Calculated properties

Zr9Pt11 in I4/m by r²SCAN → 450 nm reflectance 45 %, 550 nm reflectance 46 %, 633 nm reflectance 51 %, 650 nm reflectance 51 %
Co₂FeNi in #67 by r²SCAN → 450 nm reflectance 57 %, 550 nm reflectance 63 %, 633 nm reflectance 64 %, 650 nm reflectance 64 %
As₃Ba₂CuPt₄ in #115 by r²SCAN → 450 nm reflectance 39 %, 550 nm reflectance 47 %, 633 nm reflectance 46 %, 650 nm reflectance 46 %
AlLaNiPd in #164 by r²SCAN → 450 nm reflectance 44 %, 550 nm reflectance 53 %, 633 nm reflectance 50 %, 650 nm reflectance 51 %
Ca2Pd4GaSb3 in P-4m2 by r²SCAN → 450 nm reflectance 28 %, 550 nm reflectance 57 %, 633 nm reflectance 63 %, 650 nm reflectance 64 %
Ca₂Ir₂La in #71 by r²SCAN → 450 nm reflectance 48 %, 550 nm reflectance 52 %, 633 nm reflectance 49 %, 650 nm reflectance 49 %
PuS₂ in #129 by r²SCAN → 450 nm reflectance 27 %, 550 nm reflectance 39 %, 633 nm reflectance 48 %, 650 nm reflectance 50 %
Rh₅Sc₂Si in #55 by r²SCAN → 450 nm reflectance 56 %, 550 nm reflectance 53 %, 633 nm reflectance 51 %, 650 nm reflectance 50 %
Ag₃Cu₈Y in #160 by r²SCAN → 450 nm reflectance 56 %, 550 nm reflectance 58 %, 633 nm reflectance 65 %, 650 nm reflectance 67 %
CrNiP in #189 by r²SCAN → 450 nm reflectance 43 %, 550 nm reflectance 48 %, 633 nm reflectance 49 %, 650 nm reflectance 49 %
Cu₂Ga₇Y₃ in #65 by r²SCAN → 450 nm reflectance 53 %, 550 nm reflectance 55 %, 633 nm reflectance 58 %, 650 nm reflectance 59 %
CV₃Zn₂ in #213 by r²SCAN → 450 nm reflectance 53 %, 550 nm reflectance 52 %, 633 nm reflectance 55 %, 650 nm reflectance 56 %
Cu₂Si₂Ti in #139 by r²SCAN → 450 nm reflectance 54 %, 550 nm reflectance 50 %, 633 nm reflectance 56 %, 650 nm reflectance 56 %
Mn₄ScTa in #160 by r²SCAN → 450 nm reflectance 54 %, 550 nm reflectance 55 %, 633 nm reflectance 57 %, 650 nm reflectance 57 %
Ag₂Au₃ in #83 by r²SCAN → 450 nm reflectance 37 %, 550 nm reflectance 86 %, 633 nm reflectance 93 %, 650 nm reflectance 93 %
AgAl₃Ba₂Zn₄ in #115 by r²SCAN → 450 nm reflectance 53 %, 550 nm reflectance 57 %, 633 nm reflectance 59 %, 650 nm reflectance 60 %
Al₆AuSr in #123 by r²SCAN → 450 nm reflectance 60 %, 550 nm reflectance 56 %, 633 nm reflectance 50 %, 650 nm reflectance 50 %
NSi₃Ta₅ in #193 by r²SCAN → 450 nm reflectance 45 %, 550 nm reflectance 54 %, 633 nm reflectance 59 %, 650 nm reflectance 59 %
Ir2HfAl in I4/mmm by r²SCAN → 450 nm reflectance 48 %, 550 nm reflectance 47 %, 633 nm reflectance 58 %, 650 nm reflectance 59 %
MoNiZr₄ in #216 by r²SCAN → 450 nm reflectance 55 %, 550 nm reflectance 55 %, 633 nm reflectance 58 %, 650 nm reflectance 59 %
Ba₂CGe₂Ru₂ in #12 by r²SCAN → 450 nm reflectance 40 %, 550 nm reflectance 38 %, 633 nm reflectance 38 %, 650 nm reflectance 38 %
Ag₂La₃Mg in #123 by r²SCAN → 450 nm reflectance 47 %, 550 nm reflectance 54 %, 633 nm reflectance 56 %, 650 nm reflectance 57 %
CuPd₄Sb₃Sr₂ in #115 by r²SCAN → 450 nm reflectance 44 %, 550 nm reflectance 47 %, 633 nm reflectance 52 %, 650 nm reflectance 51 %
MgTiZr₃ in #12 by r²SCAN → 450 nm reflectance 59 %, 550 nm reflectance 59 %, 633 nm reflectance 60 %, 650 nm reflectance 61 %
ORhSc₃ in #63 by r²SCAN → 450 nm reflectance 36 %, 550 nm reflectance 42 %, 633 nm reflectance 52 %, 650 nm reflectance 52 %
BaPd in #62 by r²SCAN → 450 nm reflectance 42 %, 550 nm reflectance 41 %, 633 nm reflectance 41 %, 650 nm reflectance 41 %
Nb3Rh2Ir in P4/mmm by r²SCAN → 450 nm reflectance 62 %, 550 nm reflectance 61 %, 633 nm reflectance 58 %, 650 nm reflectance 57 %
Ca2Zn3 in Cmcm by r²SCAN → 450 nm reflectance 68 %, 550 nm reflectance 73 %, 633 nm reflectance 76 %, 650 nm reflectance 77 %
LaO₄RhSr in #107 by r²SCAN → 450 nm reflectance 20 %, 550 nm reflectance 23 %, 633 nm reflectance 24 %, 650 nm reflectance 24 %
PdPtV₆ in #200 by r²SCAN → 450 nm reflectance 61 %, 550 nm reflectance 67 %, 633 nm reflectance 69 %, 650 nm reflectance 69 %
HfO₆RhSr₂ in #225 by r²SCAN → 450 nm reflectance 15 %, 550 nm reflectance 15 %, 633 nm reflectance 13 %, 650 nm reflectance 13 %
ordered PdIn₀.₅Ga₀.₅ in #4 by r²SCAN → 450 nm reflectance 53 %, 550 nm reflectance 62 %, 633 nm reflectance 62 %, 650 nm reflectance 61 %